Computed values

Crystal  Space group  System  Theory  Remark  Result
otherwise clean Si(001)-2×1, with its top three layers of Ge  -  reaction Cl* + H* → HCl(g) (recombinative desorption) at the two atoms of one dimer (Ge-Cl and Ge-H), A = 2.36 nm² per surface cell  transition-state theory on HSE06-D3(BJ)//r2SCAN+rVV10  r2SCAN+rVV10 missed its lab check on barriers; the products lie above the transition state  decadic logarithm of the kinetic constant for passing over the barrier, k in s⁻¹, at 400 °C 1.1; decadic logarithm of the kinetic constant for passing over the barrier, k in s⁻¹, at 600 °C 3.9; decadic logarithm of the kinetic constant for passing over the barrier, k in s⁻¹, at 800 °C 5.7; decadic logarithm of the kinetic constant for passing over the barrier, k in s⁻¹, at 1000 °C 6.9
InMe3 adsorbed on GaAs(100)-(2×2), ending in As dimers with one H each  -  coverage 0.78 per nm², reacted: split into InC2H6 (on As) and CH3 (on As), 1 In-C bond opened  ωB97M-V//r2SCAN+rVV10  not checked against measurements; other products may be lower  ΔE_ads, reactive, from the gas phase (exothermic < 0) -1.90 eV
amorphous-phase CaMgSi2O6  -  reaction Mg-O + HF → Mg-F + H-O of one molecule with one Mg-O bond, at one 2 Å bond picked for a low transition state, with the attacked Mg bonded to 5 O, and the leaving O to 1 Si, 2 Mg and 1 Ca at angles of 93°, 113° and 118° to the bond  r2SCAN on r2SCAN+rVV10 geometries  the same calculation in r2SCAN+rVV10 missed its lab check on reaction energies; a learned potential made the glass; other bonds change too; the search is unsure in glasses with a metal; the molecule splits at another bond first; the attacked bond doesn't fully break  ΔrE relative to the infinitely separated molecule and glass, negative if exoergic -1.36 eV
low-cristobalite SiO2(101) (single-silanol coverage: 4.9 nm⁻²)  -  band of the antisymmetric N-C stretch of CH3 bonded to N (mixed with the rock of CH3 bonded to N; the lower in wavenumber of 2 such; one mode per cell) at the reacting site after the step O-H* + SiMe2(NMe2)2 → O-SiMe(NMe2)2* + CH4, in-plane cell area of 1.6 nm²  rev-vdW-DF2  the product may have lower forms  mean length of the bonds involved in the stretch 1.472 Å
threefold-coordinated Ge with a dangling bond, bonded to two Ge and one Si, near the interface of SiO2 on strain-relaxed Si0.25Ge0.75(001)  -  0.5 Å into the Si0.25Ge0.75 from interface 2, total charge 0, reaction: Ge• + NH3 → Ge-NH2 + H  DFT-r2SCAN  one path at one site in one model; the bonds that change differ from those named; the released atom ends up bonded, not free; the reactants have a lower arrangement; only H's modes are counted; not checked against measurements  ZPE(TS) − ZPE(initial state), H isotope -0.208 eV; ZPE correction to Ea,fwd with D in place of H -0.147 eV; zero-point shift of the backward barrier, protium -0.080 eV; ΔZPE‡_rev (D) -0.056 eV; reaction ZPE change, products minus reactants, with ¹H -0.128 eV; ΔZPE of reaction for D -0.091 eV
monoclinic HfO2  P21/c  Nb on Hf's site next to a vacancy of O, charge -3, spin 1, on the O site with 3 Hf at a mean 2.08 Å, about C1 symmetry, nucleus: O with 2 Hf at 1.99 to 2.06 Å and 1 Nb at 2.10 Å, 2.1 Å from the atom with the most spin  DFT-HSE06  the ground state is unsure  smallest-magnitude principal value of the ¹⁷O hyperfine tensor 0.70 MHz; intermediate-magnitude principal value of the ¹⁷O hyperfine tensor 2.87 MHz; ¹⁷O A-tensor eigenvalue of largest magnitude 6.25 MHz; core spin-polarisation contribution to A_iso(¹⁷O) 0.70 MHz
the reaction MoCl5* → MoCl4* + Cl* on Si-terminated Mo3Si(110) precovered with 7.4 Cl per nm²  -  1.35 nm² cell  RPBE//rev-vdW-DF2  the layer rearranges into a higher form than its reference, and a lower one may exist; the reactant is unbound in this method, so this means little  Ea from the adsorbed reactant 2.67 eV
bare Pd(111) slab  -  C atom (in C5MoO5; bonded to O and Mo) of reacted Mo(CO)6 (split into C5MoO5 (on Pd) and CO (on Pd)), adsorbate coverage of 0.95 per nm²  r2SCAN ΔSCF on r2SCAN+rVV10 geometries  its lab check passed, but had no case like this; other products may be lower; a charge-transfer final state, so the main line may lie higher  C 1s BE (vs. EF, one-point calibration to experiment) 285.57 eV
O2* → 2O* step on Rh(111) precovered with methylcyclopentadienyl (MeCp) at 1.9 per nm²  -  in-plane cell area 1.57 nm²  r2SCAN+rVV10//rev-vdW-DF2  the same calculation in rev-vdW-DF2 missed its lab check on clean surfaces' barriers; the slab's lower magnetic state isn't used; the clean surface's value is doubtful; the clean surface's cell may differ in width  coverage-induced shift of the transition-state energy from its clean-surface value, both relative to the gas phase -0.22 eV
amorphous mixed oxide of indium, gallium and zinc in the atomic proportions 2:3:1  -  O atom (bonded to 1 In and 2 Ga; 3.08 Å from the defect) at an O vacancy holding one H (charge +1; as H on metal; the missing O was bonded to 1 In and 2 Ga; nearest metals Ga at 1.8 Å, In at 1.9 Å, Ga at 2.8 Å, Ga at 3.3 Å and Ga at 3.4 Å)  DFT-r2SCAN  such values missed their lab check; a learned potential made the glass  C_Q(¹⁷O) 5.17 MHz; η (EFG) 0.84
O/1T-PtSe2 monolayer (single adatom)  -  -  transition-state theory on PBEsol  the same calculation in r2SCAN+rVV10 missed its lab check on barriers; the prefactor is assumed, and may be tenfold off  jump rate per path along the easiest diffusion direction at 25 °C 1e-07 s⁻¹; jump rate per path along the easiest diffusion direction at 100 °C 0.0012 s⁻¹; jump rate per path along the easiest diffusion direction at 250 °C 58 s⁻¹; jump rate per path along the easiest diffusion direction at 400 °C 24000 s⁻¹
a-InGaZnO4 at a low density of 5.24 g/cm³  -  O atom (bonded to 1 Ga and 2 Zn; 3.65 Å from the defect) at an O vacancy (charge +2; the missing O was bonded to 1 In, 1 Ga and 1 Zn; nearest metals Ga at 2.4 Å, In at 2.5 Å, Zn at 2.6 Å, Ga at 2.8 Å and Zn at 3.3 Å)  DFT-r2SCAN  not checked against measurements; a learned potential made the glass; without the cell's charged background, about 0.2 eV higher per unit of positive charge; with the core hole its sign may differ  O 1s binding energy shift in the initial-state approximation, relative to the O mean in the pristine film 0.26 eV; ΔEB(O 1s, initial state) with respect to the same site in the defect-free cell 0.31 eV
subsurface interstitial O under the Si-terminated hexagonal MoSi2(10-11) surface  -  1.4 O atoms/nm², most stable site 2.15 to 4.3 Å deep  BEEF-vdW on rescaled rev-vdW-DF2 geometries  the same calculation in rev-vdW-DF2 missed its lab check on pure metals  reaction energy for H2O(g) → O(absorbed) + H2(g) (negative if exothermic) 2.53 eV; ΔE relative to on-surface O 3.54 eV
gas-phase dissociative electron attachment e⁻ + TiCl3(Me-amd) → TiCl3⁻ + Me-amd  -  Me-amd: N,N'-dimethylacetamidinato  PBE0-D3(BJ)//ωB97X-D3(BJ)  not checked against measurements  0 K thermochemical threshold energy 1.42 eV
amorphous mixed oxide of indium, gallium and zinc in the atomic proportions 10:1:1  -  O atom (bonded to 4 In; 2.66 Å from the defect) (the lower in coupling of 2 such) at an O vacancy with one H 3.1 Å away (charge -1; as H on metal; the missing O was bonded to 4 In; the metals nearest to the vacant site are In at 1.7 Å, In at 1.9 Å, In at 2.2 Å, In at 3.1 Å and In at 3.7 Å)  LAK on r2SCAN geometries  such values missed their lab check; a learned potential made the glass; it may ionize in a larger cell; metals trap two of the electrons, and in HSE06 such forms are almost never as stable as charge +1; the sign means little, as η is near 1  C_Q(¹⁷O) 1.78 MHz
(2×1)-reconstructed silicon (100) surface with one fluorine atom bonded to each dimer atom  -  one impact of a neutral 25 eV F atom, normal incidence, impact parameter 1.31 Å to Si (2.5 Å below the top) and 0.63 Å to another Si (3.9 Å below the top), slab at 0 K, depths below the host's highest atom, negative above it  r2SCAN molecular dynamics  the slab is thin for this impact; one trajectory, not a mean  projectile depth at 23.9 fs 0.30 Å; projectile depth at 27.7 fs 0.93 Å; projectile depth at 41.4 fs 2.94 Å; projectile depth at 58.6 fs 2.86 Å; projectile depth at 213.6 fs 3.59 Å; projectile depth at 344.8 fs 2.29 Å
the second transition state in the aqueous oxidation of the Si-Si bond of SiF3-SiH2F (a cluster model of silicon) by H2O2  -  3 further explicit waters, etchant at 1 mol/L, multistep oxidation; at this point: H transfer  B3LYP-D4/C-PCM  -  Si–Si distance to the leaving group 2.355 Å; imaginary frequency magnitude 456 cm-1
bixbyite lanthanum sesquioxide  -  Cl(O)  DFT-HSE06  this charge state isn't settled  Cl–La nearest-neighbour bond length for charge +1 2.70 Å; Cl displacement from the ideal lattice site, charge state +1 0.43 Å; Cl–La nearest-neighbour bond length for charge 0 2.70 Å; Cl displacement from the ideal lattice site, charge state 0 0.45 Å
the gas-phase reaction HfI4 + Si(OH)(CH3)(OSiH3)2 → Hf(OSi(CH3)(OSiH3)2)I3 + HI  -  second reactant: a molecular model of a silanol beside a methyl; surface modeled: a low-k organosilicate  transition-state theory with Eckart tunneling on ωB97M-V//ωB97X-D3(BJ)  not checked against measurements; another of the model's groups binds in the highest saddle, which may lie too low; overstated, as the saddle lies below the reactants  decadic logarithm of the fraction of reactive collisions in the infinite-pressure limit at 100 °C -4.4; decadic logarithm of the fraction of reactive collisions in the infinite-pressure limit at 200 °C -5.1; decadic logarithm of the fraction of reactive collisions in the infinite-pressure limit at 300 °C -5.5; decadic logarithm of the fraction of reactive collisions in the infinite-pressure limit at 400 °C -5.7
WSi2(112) surface reaction WO2Cl2* → WOCl2* + O* (tetragonal structure, Si-terminated slab, 12.1 at./nm² of preadsorbed O)  -  in-plane cell area 1.24 nm²  RPBE//rev-vdW-DF2  the barrier may be far too high, as the path may not begin at the reactant's lowest pose; the surface itself rearranges; the layer rearranges into a higher form than its reference, and a lower one may exist; may include a further rebuilding of the surface; only an estimate, as no saddle converged  transition-state energy referenced to the vapor-phase reactant 1.29 eV; coverage-induced shift of the transition-state energy from its clean-surface value, both relative to the gas phase 1.57 eV
amorphous mixed oxide of indium, gallium and zinc in the atomic proportions 1:1:4  -  Ga atom (bonded to 4 O; 3.53 Å from the defect) at an O vacancy with one H 4.2 Å away (charge -1; as H on metal; the missing O was bonded to 1 In and 3 Zn; the metals nearest to the vacant site are Ga at 1.5 Å, In at 1.8 Å, Zn at 2.5 Å, Zn at 2.6 Å and Zn at 3.3 Å)  DFT-r2SCAN  such values missed their lab check; a learned potential made the glass; metals trap two of the electrons, and in HSE06 such forms are almost never as stable as charge +1  C_Q(⁷¹Ga) -13.0 MHz; η (EFG) 0.43
amorphous In-Zn oxide (In:Zn = 1:5)  -  Zn atom (bonded to 4 O; 2.41 Å from the defect) at interstitial H (charge -1; as a hydroxyl; nearest metals Zn at 2.4 Å, Zn at 2.4 Å, Zn at 2.5 Å, Zn at 2.6 Å and Zn at 2.6 Å)  LAK on r2SCAN geometries  such values missed their lab check; a learned potential made the glass; it may ionize in a larger cell; metals trap two of the electrons, and in HSE06 such forms are almost never as stable as charge +1; includes a lasting rearrangement of the glass  C_Q (e²qQ/h) of ⁶⁷Zn -25.5 MHz
α-quartz germanium(IV) oxide  P3121  S(O), spin magnetic moments of 0 and 1 μB in charge states +2 and +1, respectively, metastable in charge state +1  DFT-HSE06  it has rearranged away from the named sites; the same atoms are lower as another defect; the carrier changes its orbital on the way; such barriers missed their lab check, and real ones can be far lower  Eb (Marcus), electron capture, q = +2 0.12 eV; classical barrier to hole trapping by the defect in charge state +1, from configuration-coordinate curves 0.51 eV; hole capture barrier from Marcus theory (initial charge state +1) 0.30 eV
O at an interstitial site near the interface between the WS2 monolayer and its amorphous HfO2 overlayer  -  0.3 Å into the monolayer WS2 from interface 1, bonded to 3 Hf at charge +1, bonded to 3 Hf at charge -2, Fermi level at the VBM of monolayer WS2, against O2 molecules  r2SCAN+rVV10  one site in one model; the defect moves or rebonds away from this site; its depth differs with its charge; not checked against measurements  ΔEf, charge state +1 0.49 eV